Calculated properties

When LaScAs2 (space group P4/mmm) is calculated with PET-OMAD-S (machine-learned potential), the B_0 is 64 GPa. We ran GGA-PBEsol on HfTaNbN₃ (space group I4mm, tetragonal) and found that its B_0 is 311 GPa.